DFT results

Eu1 Rh2 in Fd-3m, No. 227
functional: WC
magnetic moment: 2.11 μB per atom

La2MnIr4As3 in P-4m2
functional: vdW-DF
remark: not the ground state
magnetic moment: 0.23 μB per atom